Crystal	Symmetry	System	Method	Remark	Result
*N2H4 → *NH2NH + *H on CH2CHCH2*-precovered Ir(111), 2.9 CH2CHCH2* nm⁻²	-	1.03 nm² cell	RPBE//rev-vdW-DF2	any barrier to entering the layer is left out	energy of the transition state relative to the gas-phase reactant 0.95 eV
gaseous CrCp(NH2)⁻	-	anion of: amido(cyclopentadienyl)chromium	ωB97M-V//ωB97X-D3(BJ)	-	ground-state spin multiplicity 6
RhSi	Pnma	dissolved In, rich limits set by the pure elements or spontaneous vacancies, ignoring other compounds	DFT-r2SCAN	not checked against measurements	equilibrium activation energy of diffusion as an interstitial, from its most stable site (Rh-rich) 5.49 eV; equilibrium activation energy of diffusion as an interstitial, from its most stable site (Si-rich) 4.37 eV
monolayer boron phosphide on a polar monolayer of α-In2Se3-type Ga2Se3	-	2×2 on √3×√3 cells, rotated by 30°, the polar layer strained to fit, the polar layer's dipole towards boron phosphide, which lies on its fourfold side	rev-vdW-DF2 with spin-orbit coupling	not checked against measurements	computed band gap 0.28 eV
(100) face of MgO with no adsorbed species	-	one impact of a neutral 25 eV Ar atom, incident along the normal, aimed at a point 0.1 Å from the middle of the widest gap between the top atoms, on a line that passes 1.40 Å from O at the top and 1.45 Å from Mg at the top, slab at 0 K, at the moment of the greatest force on the projectile	DFT-r2SCAN	not checked against measurements; one trajectory, not a mean	potential energy (relative to the slab at rest and the projectile far away) 11.63 eV
an O vacancy in amorphous In-Ga oxide (In:Ga = 2:1)	-	180-atom sample no. 6	HISS + transition-state theory with r2SCAN prefactors	a learned potential made the glass; not checked against measurements; corrected for the glass's own relaxation	log10 of the diffusivity's Arrhenius prefactor in cm²/s (charge +2, 100 to 400 °C) -0.5
wurtzite CdSe, space group P6₃mc (No. 186), doped with Al at 2.78% of the Cd sites (4.9×10^20 cm^-3)	-	periodic array of neutral dopants, at the undoped r2SCAN+rVV10 lattice, no spin-orbit coupling	HSE06 on r2SCAN geometries	not checked against measurements	number of free electrons per dopant 1; computed band gap of the undoped host 1.556 eV
amorphous Ga-Zn oxide (Ga:Zn = 1:5)	-	O atom (bonded to 1 Ga and 3 Zn; 3.12 Å from the defect) at an O vacancy holding one H (charge -1; as H on metal; the missing O was bonded to 2 Ga and 1 Zn; nearest metals Ga at 1.4 Å, Ga at 1.6 Å, Zn at 1.7 Å, Zn at 3.2 Å and Zn at 3.3 Å)	LAK on r2SCAN geometries	such values missed their lab check; a learned potential made the glass; it may ionize in a larger cell; metals trap two of the electrons, and in HSE06 such forms are almost never as stable as charge +1	quadrupole coupling C_Q of ¹⁷O 1.39 MHz
planar-constrained hexagonal h-ZnO with 8.33% of the cations replaced by Cd	-	clamped to the wurtzite phase's (0001) plane at +1% biaxial strain, one quasi-random Zn44Cd4O48 cell	DFT (LDA)	not checked against measurements	lattice constant a 3.250 Å; lattice constant c 4.769 Å
hydroxylated monoclinic ZrO2(-111), with 4.5 bridging OH per nm²	-	Cl atom (bonded to Mo, and to Zr of the surface; one of 2 alike) of intact adsorbed MoOCl4, coverage 0.75 per nm²	r2SCAN on r2SCAN+rVV10 geometries	a bond of the surface opens	Bader charge of Cl (ground state) -0.66 e; Bader charge of Cl (with the core hole, counting its charge) 0.03 e; adsorbate's gain of Bader electrons with the core hole (which overstates the charge transfer) 0.21; range of the initial-state Cl 2p3/2 shifts over the like atoms (highest less lowest) 0.35 eV
monoclinic HfO2	P21/c	Ba on Hf's site next to Sn on Hf's site, charge -1, spin 1/2, about C1 symmetry, nucleus: O with 1 Sn at 1.99 Å, 1 O at 2.04 Å, 2 Hf at 2.08 to 2.85 Å and 1 Ba at 2.48 Å, 2.04 Å from the atom with the most spin	DFT-HSE06	-	net p spin on the atom (in its PAW sphere) 0.372 electrons
gaseous TaCl3(OH)	-	name: trichloro(hydroxo)tantalum	G0W0@ωB97X-D3(BJ)//ωB97X-D3(BJ)	not checked against measurements	binding energy of occupied level 13 (counted from the highest, with levels of like energy grouped) 14.0 eV; binding energy of occupied level 14 (counted from the highest, with levels of like energy grouped) 18.4 eV; binding energy of occupied level 15 (counted from the highest, with levels of like energy grouped) 24.8 eV; binding energy of occupied level 16 (counted from the highest, with levels of like energy grouped) 31.5 eV
the gas-phase ligand exchange Mo(CH2CHCH2)Cp(CO)2 + SiCl4 → MoCpCl(CO)2 + SiCl3CH2CHCH2	-	-	r2SCAN-D4//ωB97X-D3(BJ)	not checked against measurements	reaction enthalpy at 298 K 89.4 kJ/mol
alpha-cristobalite SiO2 (101) surface carrying 4.9 × 10¹⁴ single silanols/cm²	-	band of the Si-O stretch of OH bonded to Si (mixed with the bend of OH bonded to Si; motion of the slab's own bonds; the lower in wavenumber of 2 such; one mode per cell) at the reacting site before the step Zr-O-H* + Hf(NMe2)4 → Zr-O-Hf(NMe2)3* + HNMe2 (earlier: ZrCl4 binds at O-H and loses Cl as HCl, then H2O replaces the grafted group's Cl with OH, releasing HCl (three times)), 1.6 nm² cell	DFT-PBEsol	such values missed their lab check in r2SCAN+rVV10	harmonic wavenumber 937 cm-1
exchange reaction GeH4(g) + Al(C2H5)3(g) → GeH3CH2CH3(g) + AlH(C2H5)2(g)	-	-	PBE0-D3(BJ)//ωB97X-D3(BJ)	not checked against measurements	reaction enthalpy at 298 K 8.7 kJ/mol
an O vacancy near the interface of amorphous Al2O3 on β-Ga2O3(-201)	-	3.1 Å into the amorphous Al2O3 from interface 1, at a site bonded to 3 Al	DFT-HSE06	one site in one model	net spin moment (charge state +1) 1 μB; shortest distance across the vacancy, Al-Al (charge state +1) 3.52 Å; largest Hirshfeld spin of one atom, on Al (charge state +1) 0.29 μB